DFT results

Crystal & System & Theory & Remark & Result \\
\hline
amorphous SiO2 with 4.1 OH per nm² & (1,3-cyclohexadiene)(methylcyclopentadienyl)iridium adsorbed on a full inhibitor layer of (dimethylamino)trimethylsilane (bound by SiMe3(NMe2) + H* → SiC3H9* + C2H7N; 2.8 per nm²), less one molecule per cell,, 1.45 nm² cell & HSE06-D3(BJ)//r2SCAN+rVV10 & not checked against measurements; one patch of a glass that a learned potential made; the slab has a lower form & molecular adsorption energy (negative if bound) -0.79 eV \\
amorphous HfO2 with 6.7 OH per nm² & MoCl5 adsorbed on a full inhibitor layer of acetylacetone (enol) (bound by Hacac + OH* → C5H7O2* + H2O; 3.3 per nm²), 1.19 nm² cell & transition-state theory on r2SCAN+rVV10 & not checked against measurements; an electron may have moved between the precursor and the surface; one patch of a glass that a learned potential made; the adsorbed precursor is ionized, so this holds only at about one per cell; with estimated vibrations & Arrhenius activation energy of molecular desorption at 400 °C 0.82 eV; log10 of the desorption prefactor of the molecularly adsorbed species in s⁻¹ at 400 °C 16.4; log10 of the rate constant for non-dissociative desorption in s⁻¹ at 250 °C 8.4; log10 of the rate constant for non-dissociative desorption in s⁻¹ at 400 °C 10.2; log10 of the rate constant for non-dissociative desorption in s⁻¹ at 550 °C 11.3 \\
W(110) + (2×1)-O(3-fold hollow) at θ = 1/2 & reaction Ru(EtCp)2 → C14H17Ru* + H* (by C-H scission, on the surface's metal atoms; Ru(EtCp)2 = bis(ethylcyclopentadienyl)ruthenium) at a full inhibitor layer of (dimethylamino)trimethylsilane (bound by SiMe3(NMe2) → SiC3H9* + C2H6N*; 1.2 per nm²), 1.70 nm² periodic slab model & optB88-vdW//r2SCAN+rVV10 & not checked against measurements & apparent barrier (transition state vs. separated reactants) 0.34 eV; ΔE‡ (from the adsorbed state) 1.65 eV; ΔETS = ETS(with inhibitor) − ETS(without inhibitor), best site on each surface 0.75 eV; reaction energy from the separated reactants to the adsorbed products -0.36 eV \\
clean (100) surface of TiN & reaction AlHMe2 → C2H6Al* + H* (by C-H scission, on the surface's metal atoms; AlHMe2 = hydridodimethylaluminium) at a full inhibitor layer of butanethiol (bound by BuSH → C4H9S* + ½ H2; 5.6 per nm²), 1.78 nm² periodic slab model & r2SCAN+rVV10 & an unconfirmed saddle; other bonds change too; the inhibitors move aside, over an unknown barrier; the reference layer relaxed to a lower form & QTAIM charge of the reacting Ti atom at the transition state 1.93 e; QTAIM charge of the reacting C atom at the transition state -1.15 e; QTAIM charge of the reacting H atom at the transition state 0.35 e \\
clean (0001) facet of Ru & methanesulfonic acid adsorbed, 1.01 nm² periodic slab model & transition-state theory on r2SCAN+rVV10 & a lower, reacted state exists & Arrhenius activation energy of molecular desorption at 250 °C 1.11 eV; log10 of the desorption prefactor of the molecularly adsorbed species in s⁻¹ at 250 °C 17.2; log10 of the rate constant for non-dissociative desorption in s⁻¹ at 150 °C 4.0; log10 of the rate constant for non-dissociative desorption in s⁻¹ at 250 °C 6.5; log10 of the rate constant for non-dissociative desorption in s⁻¹ at 350 °C 8.2; log10 of the rate constant for non-dissociative desorption in s⁻¹ at 450 °C 9.4 \\
clean (111) facet of Cu & reaction [C5H7O2]* + CoCp(CO)2 → [C5H7O2]Co(C5H5)(CO)* + CO (CoCp(CO)2 = dicarbonyl(cyclopentadienyl)cobalt) at a full inhibitor layer of acetylacetone (enol) (bound by Hacac → C5H7O2* + ½ H2; 2.7 per nm²), 1.48 nm² periodic slab model & rev-vdW-DF2//r2SCAN+rVV10 & not checked against measurements & reaction energy from the separated reactants to the adsorbed products 1.24 eV; reaction energy from the separated reactants to the separated products 1.83 eV \\